First-principles data

| Formula | System | Functional | Remark | d_avg of the bonds involved in the stretching mode [angstrom] |
|---|---|---|---|---|
| amorphous SiO2 with 2.1 OSiMe3 and 2.1 OH per nm² | band of the antisymmetric Si-O stretch of OH bonded to Si (one mode per cell), 1.5 nm² cell | PBEsol | one small patch, and a learned potential made the glass | 1.607 |